Compound, System, Functional, Remark, Result
"OH- and H-passivated Ge(100)-2×1 (one of each per dimer, OH lining one side of the row and H the other)", "C atom (in C4H12NSi; bonded to 2 H, N and C; one of 2 alike) of the adsorbed product of the step O-H* + SiH2(NEt2)2 → O-SiH2(NEt2)* + HNEt2, surface coverage 0.78 nm⁻²", PBEsol ΔSCF on r²SCAN+rVV10 geometries, "its lab check passed, but had no case like this; the product may have lower forms", "C 1s core-level binding energy (CLBE, from the surface's pre-adsorption vacuum level, aligned to one measured peak) 290.49 eV"
bare Rh(111), "C atom (in C8H13Pt; bonded to 3 H and Pt; C-Pt 2.02 Å) of the adsorbed product of the step Pt(MeCp)Me3 → Pt(MeCp)Me2* + Me*, coverage 1.01 per nm²", RPBE ΔSCF on r²SCAN+rVV10 geometries, "its lab check passed, but had no case like this; the product may have lower forms", "binding energy of the C 1s photoemission line (zero at the Fermi level, calibrated using one measured line) 283.29 eV"
clean W(110) surface, "C atom (bonded to H, 2 C and Ru; C-C 1.44 to 1.47 Å, C-Ru 2.24 Å) of intact adsorbed (benzene)(1,3-cyclohexadiene)ruthenium, surface coverage 0.88 nm⁻²", PBEsol ΔSCF on r²SCAN+rVV10 geometries, "its lab check passed, but had no case like this; partly dissociated, with a bond stretched by over 18%", "binding energy of the C 1s photoemission line (zero at the Fermi level, calibrated using one measured line) 284.47 eV"
(101) surface of α-cristobalite SiO2 bearing 2.4 trimethylsiloxy and 2.4 OH groups per square nanometer, "surface C atom (bonded to 3 H, and to S of the adsorbate; 0.8 Å below the adsorbate-free surface's top heavy atom) beside reacted SO2 (turned into CH3O2S (with CH3 from the slab, on Si)), surface coverage 0.61 nm⁻²", r²SCAN ΔSCF on r²SCAN+rVV10 geometries, "its lab check passed, but had no case like this; one of several forms of this termination; other products may be lower", "C 1s core-level binding energy (CLBE, from the surface's pre-adsorption vacuum level, aligned to one measured peak) 289.69 eV"